crystal & case & method & remark & result \\
\hline
aqueous Ta-O scission with HF as the etching species (TaO(OH)2-OTaO(OH)2 cluster for Ta2O5) & no further explicit waters, etchant at 1 mol/L, a path on which the metal first binds the new group & LC-ωPBE-D3(BJ)/SMD//B3LYP-D4 & this method missed its lab check; the metal has fewer neighbors than in many solids, so may react far more easily than its film; the metal may hold too few waters; ωB97M-V's barriers on metals are below measured ones; forms with a further bridge, which can be much lower, were left out & Gibbs free energy barrier at 25 °C (largest rise from the reactants or any preceding minimum) 72.2 kJ/mol; base-10 logarithm of the per-bond Eyring rate in s⁻¹ at 25 °C and an etchant concentration of 1 mol L⁻¹ 0.1 \\
Si–N bond cleavage in the silicon nitride cluster model Si(NH2)3-NH2 by HF with H3PO4 in aqueous solution & 3 further explicit waters, etchant at 1 mol/L, its parts already together, an alternative to the lowest path found, associative path & ωB97M-V/SMD//B3LYP-D4 & this method missed its lab check; rough, as a constrained structure stands in for a saddle; ωB97M-V's Si-N barriers are far below those from measured etch rates & Gibbs free energy barrier at 25 °C (largest rise from the reactants or any preceding minimum) 40.2 kJ/mol \\
the aqueous cleavage of the Ge-N bond of GeF3-NH2 (a cluster model of the oxidised surface of a nitride of Ge) by H2O2 (keeping its O-O bond) & 3 further explicit waters, etchant at 1 mol/L, an alternative to the lowest path found, associative path & ωB97M-V/C-PCM//B3LYP-D4 & this method missed its lab check; rough, as a constrained structure stands in for a saddle; a structure keeps a stray imaginary mode & Gibbs free energy barrier at 25 °C (largest rise from the reactants or any preceding minimum) 87.1 kJ/mol \\
the aqueous cleavage of the Si-Si bond of SiH(OSiH3)2-SiH3 (a cluster model of silicon's native oxide) by HF with H3O⁺ & 3 further explicit waters, etchant at 1 mol/L, its parts already together, associative path & LC-ωPBE-D3(BJ)/SMD//B3LYP-D4 & this method missed its lab check & Gibbs free energy barrier at 25 °C (largest rise from the reactants or any preceding minimum) 134.1 kJ/mol; log10 of the pseudo-first-order Eyring rate constant per bond in s⁻¹ at 25 °C and 1 mol/L preassociated etchant -10.7 \\
Si-N bond breaking by acid hydrolysis (H3O⁺ in water, Si3N4 cluster model SiF3-N(SiH3)2) & 1 further explicit water, etchant at 1 mol/L, associative path & LC-ωPBE-D3(BJ)/SMD//B3LYP-D4 & this method missed its lab check; with so few waters the barrier may be far off; ωB97M-V's Si-N barriers are far below those from measured etch rates & Gibbs free energy barrier at 25 °C (largest rise from the reactants or any preceding minimum) 90.6 kJ/mol; base-10 logarithm of the per-bond Eyring rate in s⁻¹ at 25 °C and an etchant concentration of 1 mol L⁻¹ -3.1 \\
H2O2 (O-O intact) cleavage of the Ge-O bond of Ge(OH)3-OH in aqueous solution & 3 further explicit waters, etchant at 1 mol/L, associative path & r2SCAN-D4/SMD//B3LYP-D4 & this method missed its lab check & Gibbs free energy barrier at 25 °C (largest rise from the reactants or any preceding minimum) 38.8 kJ/mol; base-10 logarithm of the per-bond Eyring rate in s⁻¹ at 25 °C and an etchant concentration of 1 mol L⁻¹ 6.0 \\
acidic H3O⁺-promoted hydrolysis of Ge(GeH3)3-GeH3 in water breaking the Ge-Ge bond (cluster model of Ge) & 3 further explicit waters, etchant at 1 mol/L, an alternative to the lowest path found, dissociative path & LC-ωPBE-D3(BJ)/SMD//B3LYP-D4 & this method missed its lab check; rough, as a constrained structure stands in for a saddle; ωB97M-V's barriers for Ge and SiGe are far above those from measured etch rates & Gibbs free energy barrier at 25 °C (largest rise from the reactants or any preceding minimum) 198.0 kJ/mol \\
the aqueous cleavage of the W-O bond of WO2(OH)-OWO2OH (a cluster model of WO3) by water & 6 further explicit waters, in pure water, hydrolysis & r2SCAN-D4/SMD//B3LYP-D4 & this method missed its lab check; the metal has fewer neighbors than in many solids, so may react far more easily than its film; the metal may hold too few waters; ωB97M-V's barriers on metals are below measured ones; forms with a further bridge, which can be much lower, were left out & Gibbs free energy barrier at 25 °C (largest rise from the reactants or any preceding minimum) 50.8 kJ/mol; log10 of the per-bond transition state theory rate in s⁻¹ at 25 °C in pure H2O 3.9 \\
OH⁻-induced splitting of the Mo–N bond in the oxidized molybdenum nitride surface model MoO2(OH)-NHMoO2OH under aqueous conditions & 3 further explicit waters, etchant at 1 mol/L, hydrolysis & LC-ωPBE-D3(BJ)/SMD//B3LYP-D4 & this method missed its lab check; the metal has fewer neighbors than in many solids, so may react far more easily than its film; the metal may hold too few waters; ωB97M-V's barriers on metals are below measured ones; forms with a further bridge, which can be much lower, were left out & Gibbs free energy barrier at 25 °C (largest rise from the reactants or any preceding minimum) 4.6 kJ/mol; base-10 logarithm of the per-bond Eyring rate in s⁻¹ at 25 °C and an etchant concentration of 1 mol L⁻¹ 12.0 \\
reaction of SiH(SiH3)(OH)-SiH3 with H2O2/HF in water (Si-Si bond oxidation, silicon cluster model) & 3 further explicit waters, etchant at 1 mol/L, its parts already together, one-step oxidation & LC-ωPBE-D3(BJ)/SMD//B3LYP-D4 & this method missed its lab check & Gibbs free energy barrier at 25 °C (largest rise from the reactants or any preceding minimum) 114.6 kJ/mol; log10 of the pseudo-first-order Eyring rate constant per bond in s⁻¹ at 25 °C and 1 mol/L preassociated etchant -7.3 \\
Si-Si bond cleavage in SiH2(SiH3)-SiH3 (a cluster model of silicon) by HF2⁻ in aqueous solution & 1 further explicit water, etchant at 1 mol/L, associative path & LC-ωPBE-D3(BJ)/SMD//B3LYP-D4 & this method missed its lab check; with so few waters the barrier may be far off & Gibbs free energy barrier at 25 °C (largest rise from the reactants or any preceding minimum) 125.0 kJ/mol; base-10 logarithm of the per-bond Eyring rate in s⁻¹ at 25 °C and an etchant concentration of 1 mol L⁻¹ -9.1 \\
the aqueous cleavage of the Hf-O bond of Hf(OH)3-OY(OH)2(H2O) (a cluster model of doped or mixed HfO2) by HCl & 3 further explicit waters, etchant at 1 mol/L, its parts already together, a path on which the metal first binds the new group & LC-ωPBE-D3(BJ)/SMD//B3LYP-D4 & this method missed its lab check; the metal has fewer neighbors than in many solids, so may react far more easily than its film; the metal may hold too few waters; ωB97M-V's barriers on metals are below measured ones; forms with a further bridge, which can be much lower, were left out & Gibbs free energy barrier at 25 °C (largest rise from the reactants or any preceding minimum) 63.7 kJ/mol; log10 of the pseudo-first-order Eyring rate constant per bond in s⁻¹ at 25 °C and 1 mol/L preassociated etchant 1.6 \\
aqueous SiH(GeH3)2-OH + F⁻ reaction (Si–O cleavage, SiGe cluster model) & 3 further explicit waters, etchant at 1 mol/L, an alternative to the lowest path found, associative path & ωB97M-V/SMD//B3LYP-D4 & this method missed its lab check; rough, as a constrained structure stands in for a saddle & Gibbs free energy barrier at 25 °C (largest rise from the reactants or any preceding minimum) 91.1 kJ/mol \\
Si–Si scission by aqueous N(CH3)4⁺/OH⁻ in Si(SiH3)2F-SiH3 (Si cluster model) & 3 further explicit waters, etchant at 1 mol/L, its parts already together, associative path & PBE0-D3(BJ)/SMD//B3LYP-D4 & this method missed its lab check & Gibbs free energy barrier at 25 °C (largest rise from the reactants or any preceding minimum) 25.7 kJ/mol; log10 of the pseudo-first-order Eyring rate constant per bond in s⁻¹ at 25 °C and 1 mol/L preassociated etchant 8.3 \\
HF cleavage of the Si-O bond in Si(CF3)(OH)2-OSiH3, a cluster model of a low-k film or silane monolayer, in aqueous solution & 3 further explicit waters, etchant at 1 mol/L, an alternative to the lowest path found, associative path & LC-ωPBE-D3(BJ)/SMD//B3LYP-D4 & this method missed its lab check & Gibbs free energy barrier at 25 °C (largest rise from the reactants or any preceding minimum) 37.6 kJ/mol \\
aqueous-phase Ge–H bond breaking induced by HF2⁻ in the Ge(GeH3)(SiH3)2–H cluster representing SiGe & 3 further explicit waters, etchant at 1 mol/L, direct path with no adduct & LC-ωPBE-D3(BJ)/SMD//B3LYP-D4 & this method missed its lab check; ωB97M-V's barriers for Ge and SiGe are far above those from measured etch rates & Gibbs free energy barrier at 25 °C (largest rise from the reactants or any preceding minimum) 145.7 kJ/mol; base-10 logarithm of the per-bond Eyring rate in s⁻¹ at 25 °C and an etchant concentration of 1 mol L⁻¹ -12.7 \\
the aqueous cleavage of the Ti-N bond of TiF3-NH2 (a cluster model of the oxidised surface of a nitride of Ti) by H3PO4 & 3 further explicit waters, etchant at 1 mol/L, an alternative to the lowest path found, a path on which the metal first binds the new group & r2SCAN-D4/SMD//B3LYP-D4 & this method missed its lab check; the metal has fewer neighbors than in many solids, so may react far more easily than its film; the metal may hold too few waters; ωB97M-V's barriers on metals are below measured ones & Gibbs free energy barrier at 25 °C (largest rise from the reactants or any preceding minimum) 41.0 kJ/mol \\
aqueous Si-O scission with H3PO4 as the etching species (Si(OH)2F-OSi(OH)3 cluster for SiO2) & 1 further explicit water, etchant at 1 mol/L, an alternative to the lowest path found, associative path & PBE0-D3(BJ)/SMD//B3LYP-D4 & this method missed its lab check & Gibbs free energy barrier at 25 °C (largest rise from the reactants or any preceding minimum) 55.0 kJ/mol \\
Si-Br cleavage reaction between the HF2⁻ anion and halogen-etched silicon in aqueous media (cluster model: Si(SiH3)3-Br) & 3 further explicit waters, etchant at 1 mol/L, associative path & PBE0-D3(BJ)/SMD//B3LYP-D4 & this method missed its lab check; rough, as its top isn't a saddle & Gibbs free energy barrier at 25 °C (largest rise from the reactants or any preceding minimum) 27.4 kJ/mol; base-10 logarithm of the per-bond Eyring rate in s⁻¹ at 25 °C and an etchant concentration of 1 mol L⁻¹ 8.0 \\
wet-etch step in which aqueous HF2⁻ breaks the Ta-O bond of the Ta2O5 cluster model TaO(OH)2-OTaO(OH)2 & 3 further explicit waters, etchant at 1 mol/L, a path on which the metal first binds the new group & PBE0-D3(BJ)/SMD//B3LYP-D4 & this method missed its lab check; the metal has fewer neighbors than in many solids, so may react far more easily than its film; the metal may hold too few waters; ωB97M-V's barriers on metals are below measured ones; forms with a further bridge, which can be much lower, were left out & Gibbs free energy barrier at 25 °C (largest rise from the reactants or any preceding minimum) 60.0 kJ/mol; base-10 logarithm of the per-bond Eyring rate in s⁻¹ at 25 °C and an etchant concentration of 1 mol L⁻¹ 2.3 \\
H3PO4 attack on cluster-modeled low-k organosilicate (Si(CH3)(OH)2-OSiH3) in water with Si-O bond rupture & 4 further explicit waters, etchant at 1 mol/L, an alternative to the lowest path found, associative path & PBE0-D3(BJ)/SMD//B3LYP-D4 & this method missed its lab check & Gibbs free energy barrier at 25 °C (largest rise from the reactants or any preceding minimum) 77.8 kJ/mol \\
the aqueous oxidation of the Si-Si bond of SiF3-SiH2BH3⁻ (a cluster model of boron-doped silicon) by peracetic acid & 3 further explicit waters, etchant at 1 mol/L, multistep oxidation & PBE0-D3(BJ)/SMD//B3LYP-D4 & this method missed its lab check & Gibbs free energy barrier at 25 °C (largest rise from the reactants or any preceding minimum) 56.3 kJ/mol; base-10 logarithm of the per-bond Eyring rate in s⁻¹ at 25 °C and an etchant concentration of 1 mol L⁻¹ 2.9 \\
the aqueous oxidation of the Ge-Si bond of Ge(OH)3-SiH3 (a cluster model of SiGe) by H2O2 with NH3 & 3 further explicit waters, etchant at 1 mol/L, its parts already together, multistep oxidation & ωB97M-V/SMD//B3LYP-D4 & this method missed its lab check; ωB97M-V's barriers for Ge and SiGe are far above those from measured etch rates & Gibbs free energy barrier at 25 °C (largest rise from the reactants or any preceding minimum) 64.6 kJ/mol; log10 of the pseudo-first-order Eyring rate constant per bond in s⁻¹ at 25 °C and 1 mol/L preassociated etchant 1.5 \\
the aqueous cleavage of the Zr-O bond of Zr(OH)3-OZr(OH)3 (a cluster model of ZrO2) by F⁻ & 3 further explicit waters, etchant at 1 mol/L, a path on which the metal first binds the new group & r2SCAN-D4/SMD//B3LYP-D4 & this method missed its lab check; the metal has fewer neighbors than in many solids, so may react far more easily than its film; the metal may hold too few waters; ωB97M-V's barriers on metals are below measured ones; forms with a further bridge, which can be much lower, were left out & Gibbs free energy barrier at 25 °C (largest rise from the reactants or any preceding minimum) 46.4 kJ/mol; base-10 logarithm of the per-bond Eyring rate in s⁻¹ at 25 °C and an etchant concentration of 1 mol L⁻¹ 4.7 \\